First-principles data

| formula | space group | system | functional | remark | result |
|---|---|---|---|---|---|
| orthorhombic NiAu2Zn | Pmmm, orthorhombic | - | DFT-r2SCAN | - | lowest Γ-point phonon frequency excluding acoustic modes (imaginary reported as negative) 67.15 cm⁻¹ |
| CdSn3O4 | Amm2 | +1% biaxial strain in the (001) plane | HSE06+D3(BJ) | doubtful | computed band gap Eg 0.70 eV |